DFT results

We ran DD-RSH-CAM on a Ti interstitial in B-Nb2O5 (remark: a lower state may be missing; less sure for a partly filled d or f shell; this method missed its lab check) and found that its transition level ε(3+/2+) measured down from the CBM is 0.56 eV.
When the complex formed by a Mn dopant on a Ga site and a Cd dopant on a Ga site in gallium nitride GaN (charge 0, spin 3/2, about Cs symmetry, nucleus: Ga with 4 N at 1.94 to 1.95 Å, 3.22 Å from the atom with the most spin, mean of 2 alike) is calculated with HSE06, the C_Q(⁶⁹Ga) is 4.09 MHz, the η_EFG is 0.80, the local spin population from Voronoi analysis is 0.013 electrons, the spin-up minus spin-down s occupation in the atom's PAW sphere is 0.003 electrons, the spin-up minus spin-down p occupation in the atom's PAW sphere is 0.007 electrons and the d contribution to the site's PAW-sphere spin magnetisation is 0.003 electrons.